Simulation summary

Q: What does PBEsol give for a neutral vacant arsenic site (next to 3 Al and 1 Ga) in monoclinic Al5GaAs6 in P2, monoclinic (24 atoms per supercell, pure elements as reference) (remark: doubtful: it relaxed to a cell whose proportions differ from the given one's by over 8%)?
A: The ΔE_f is 3.64 eV.

Q: What does r2SCAN give for a neutral Cu vacancy (site 1 of 3) in Mg4IrCu3 in P4/mmm (32-atom cell, from the pure elements)?
A: The ΔE_f is 0.41 eV.

Q: What does r2SCAN give for a neutral germanium antisite on the cobalt site (site 3 of 5) in tetragonal Co14FeGe in P4/mmm, tetragonal (32 atoms per supercell, pure elements as reference)?
A: The ΔE_f is 0.28 eV.

Task: estimate the r2SCAN+SOC result for a neutral vacant copper site (site 4 of 4) in orthorhombic Cu5NiPt2 in Pmmm, orthorhombic (32 atoms per supercell, pure elements as reference) (remark: doubtful: it includes the strain energy of another functional's geometry).
Answer: ΔE_f 1.34 eV

Task: estimate the LDA result for a neutral vacant antimony site (site 3 of 4) in rhombohedral Al7As3Sb4 in R3m, rhombohedral (42 atoms per supercell, pure elements as reference) (remark: doubtful: it includes the strain energy of another functional's geometry).
Answer: ΔE_f 3.54 eV

Task: estimate the SevenNet-0 (machine-learned potential) result for a neutral S vacancy (site 2 of 4) in MgZn3S2Se2 in P3m1 (64-atom cell, from the pure elements).
Answer: ΔE_f 3.67 eV

Task: estimate the r2SCAN result for a neutral vacant palladium site (site 3 of 5) in tetragonal Bi3Pd12Pt in P4/mmm, tetragonal (32 atoms per supercell, pure elements as reference).
Answer: ΔE_f 0.62 eV

Task: estimate the PBEsol result for a neutral oxygen interstitial defect in rhombohedral MoVTi6C4 in R3m, rhombohedral (24 atoms per supercell, pure elements as reference).
Answer: ΔE_f -6.06 eV